clean TiN (100) facet, tricarbonyl(trimethylenemethane)ruthenium adsorbed on a full inhibitor layer of ethanethiol (bound by EtSH → C2H5S* + ½ H2; 5.0 per nm²), 1.78 nm² supercell
functional: r²SCAN+rVV10
remark: not checked against measurements; its electronic state is in doubt
molecular adsorption energy (negative if bound): -0.43 eV

amorphous WO3 with 4.1 OH/nm² (model of the native oxide on W), acetylacetone (enol) adsorbed, 1.46 nm² supercell
functional: optB88-vdW//r²SCAN+rVV10
remark: not checked against measurements; one patch of a glass that a learned potential made
molecular adsorption energy (negative if bound): -1.18 eV

SiOCH model surface of methylated a-SiO2 (2.8 Si-CH3/nm², 1.4 OH/nm²), bis(ethylcyclopentadienyl)ruthenium adsorbed on a full inhibitor layer of 1,3-diisopropylimidazol-2-ylidene (bound by IiPr + H* → C9H17N2*; 0.7 per nm²), 1.45 nm² supercell
functional: ωB97M-V//r²SCAN+rVV10
remark: not checked against measurements; one patch of a glass that a learned potential made; the slab may have a lower form
molecular adsorption energy (negative if bound): -0.96 eV

bare ruthenium(0001), pentakis(dimethylamido)tantalum adsorbed on a full inhibitor layer of acetic acid (bound by AcOH → C2H3O2* + ½ H2; 7.6 per nm²), 1.57 nm² supercell
functional: optB88-vdW//r²SCAN+rVV10
remark: not checked against measurements
molecular adsorption energy (negative if bound): -0.84 eV

bare copper(111), bis(ethylcyclopentadienyl)ruthenium adsorbed on a full inhibitor layer of ethanethiol (bound by EtSH → C2H5S* + ½ H2; 6.1 per nm²), less one molecule per cell,, 1.48 nm² supercell
functional: rev-vdW-DF2//r²SCAN+rVV10
remark: not checked against measurements
molecular adsorption energy (negative if bound): -0.68 eV

bare molybdenum(110), Mo(CO)6 adsorbed on a full inhibitor layer of acetylacetone (enol) (bound by Hacac → C5H7O2* + ½ H2; 3.3 per nm²), less one molecule per cell,, 1.54 nm² supercell
functional: r²SCAN+rVV10
remark: not checked against measurements
molecular adsorption energy (negative if bound): -0.52 eV

OH-terminated wurtzite ZnO(0001) with a bridging hydroxyl density of 5.6 nm⁻², HfCl4 adsorbed, 1.08 nm² supercell
functional: r²SCAN+rVV10
remark: not checked against measurements; includes a rearrangement of the surface; the polar slab has an unscreened field
molecular adsorption energy (negative if bound): -3.83 eV

bare iridium(111), HfCl4 adsorbed, 1.02 nm² supercell
functional: RPBE//r²SCAN+rVV10
remark: not checked against measurements
molecular adsorption energy (negative if bound): 0.09 eV

amorphous HfO2 surface with an OH density of 6.7 nm⁻², tetrakis(dimethylamido)hafnium adsorbed on a full inhibitor layer of butanethiol (bound by BuSH + OH* → C4H9S* + H2O; 3.3 per nm²), 1.19 nm² supercell
functional: ωB97M-V//r²SCAN+rVV10
remark: not checked against measurements; one patch of a glass that a learned potential made
molecular adsorption energy (negative if bound): -0.97 eV

amorphous Al2O3 with 7.2 OH per nm², MoCl5 adsorbed on a full inhibitor layer of phenol (bound by phenol + OH* → C6H5O* + H2O; 3.6 per nm²), less one molecule per cell,, 1.11 nm² cell
functional: r²SCAN+rVV10
remark: not checked against measurements; one patch of a glass that a learned potential made; the slab has a lower form
molecular adsorption energy (negative if bound): -1.30 eV

amorphous Ta2O5 surface with an OH density of 4.7 nm⁻², tricarbonyl(trimethylenemethane)ruthenium adsorbed on a full inhibitor layer of acetylacetone (enol) (bound by Hacac + OH* → C5H7O2* + H2O; 3.1 per nm²), 1.27 nm² supercell
functional: ωB97M-V//r²SCAN+rVV10
remark: not checked against measurements; one patch of a glass that a learned potential made; the slab has a lower form
molecular adsorption energy (negative if bound): -0.77 eV

amorphous Si3N4 with 4.3×10¹⁴ cm⁻² NH2 and 4.3×10¹⁴ cm⁻² NH, (2,4-dimethylpentadienyl)(ethylcyclopentadienyl)ruthenium adsorbed on a full inhibitor layer of acetic acid (bound by AcOH + NH2* → C2H3O2* + NH3; 4.3 per nm²), less one molecule per cell,, 1.16 nm² supercell
functional: r²SCAN+rVV10
remark: not checked against measurements; one patch of a glass that a learned potential made; the slab has a lower form
molecular adsorption energy (negative if bound): -1.01 eV